Computed values

Q: What does DFT-r2SCAN give for W0.5B0.4Ta0.1 glass (remark: a learned potential made the glass; this method failed its lab check)?
A: The κe + κL at 100 K is 1.84 W/m-K, the κe + κL at 150 K is 2.60 W/m-K, the κe + κL at 200 K is 3.32 W/m-K, the κe + κL at 250 K is 4.03 W/m-K, the κe + κL at 400 K is 6.15 W/m-K and the κe + κL at 500 K is 7.59 W/m-K.

Task: estimate the r2SCAN+rVV10 result for Hf0.53Lu0.47O1.765 glass (remark: a learned potential made the glass).
Answer: density (d) 9.338 g/cc, modulus of elasticity in tension 135.692 GPa, average cation coordination number 6.273, bond length averaged over all bonds 2.169 Å and ΔEf -3.760 eV atom⁻¹

Task: estimate the r2SCAN+rVV10 result for Al0.52B0.25Si0.23O1.615 glass (remark: a learned potential made the glass).
Answer: κ_min (Cahill-Pohl, 300 K) 1.2 W/m-K, Cahill-Pohl lower limit to the thermal conductivity at high T 1.5 W/m-K, longitudinal sound speed cL 6.58 km/s and shear wave velocity 3.72 km/s

Task: estimate the a learned potential result for amorphous Ge24Sb23Te53.
Answer: mass per unit volume 5.797 g/cc, number density 30.878 atoms/nm³ and average coordination number Z 3.185

Q: What does r2SCAN+rVV10 give for amorphous Si57Al16Mg16Sr11 oxide (remark: a learned potential made the glass)?
A: The high-frequency dielectric constant is 2.45 and the static relative permittivity is 6.44.

Q: What does DFT-HSE06 give for amorphous Si39Sc29Al26Y6 oxide (remark: a learned potential made the glass)?
A: The calculated band gap including tail states is 5.535 eV.

Task: estimate the DFT-r2SCAN result for glassy B17Co83 (remark: a learned potential made the glass).
Answer: density (d) 8.483 g/cc, average atomic coordination 12.225, bond length averaged over all bonds 2.418 Å and ΔEf 0.051 eV atom⁻¹

Task: estimate the DFT-HSE06 result for La on Zr's site in amorphous ZrO2 (mean over sites) (remark: this method missed its lab check; a learned potential made the glass; only 1 of 6 sites gave a value).
Answer: vertical defect level above Ev, charge state -1 to 0 0.05 eV and vertical transition level (-1 → 0), depth below the conduction band minimum 4.93 eV

Q: What does r2SCAN+rVV10 give for In0.47Hf0.27Sn0.19W0.07O1.835 glass (remark: a learned potential made the glass; this method failed its lab check; its conductivities tend to be low)?
A: The κAF at 600 K is 0.875 W/m-K.

Task: estimate the r2SCAN+rVV10 result for Si0.75Al0.25O1.875 glass (remark: a learned potential made the glass).
Answer: mean Z*_Al 2.63 e, mean Z*_O -1.62 e and mean Z*_Si 3.18 e

Q: What does r2SCAN+rVV10 give for Si0.61Ti0.25Al0.08Zr0.06O1.96 glass (remark: a learned potential made the glass)?
A: The high-frequency dielectric constant is 2.89 and the static relative permittivity is 7.05.

Task: estimate the DFT-HSE06 result for interstitial H in amorphous Sc2O3 (mean over sites) (remark: this method missed its lab check; a learned potential made the glass; only 1 of 6 sites gave a value).
Answer: vertical defect level above Ev, charge state 0 to -1 5.42 eV and vertical transition level (0 → -1), depth below the conduction band minimum -0.10 eV

Q: What does DFT-r2SCAN give for Ti0.39Al0.32Zr0.29O1.84 glass (remark: a learned potential made the glass)?
A: The static relative permittivity is 19.637.

Q: What does DFT-r2SCAN give for Y0.44Si0.34Al0.22O1.67 glass (remark: a learned potential made the glass)?
A: The formation energy E_f is -3.365 eV atom⁻¹.

Task: estimate the DFT-r2SCAN result for glassy Ca24Si12Ti58W6 (remark: a learned potential made the glass; the alloy has partly unmixed; this method failed its lab check).
Answer: κe + κL at 600 K 6.76 W/m-K

Q: What does r2SCAN+rVV10 give for Al0.38K0.25Ca0.21Si0.16O1.225 glass (remark: a learned potential made the glass)?
A: The harmonic specific heat at 500 K is 0.907 J/g·K and the harmonic specific heat at 600 K is 0.946 J/g·K.